First-principles data

At the r2SCAN+U level, BeV$_4$O$_9$ (#85) shows a largest altermagnetic splitting of 0.22 eV, a mean altermagnetic splitting of 0.053 eV and a lead of the best altermagnetic order over the best other of 0.0 meV per magnetic atom.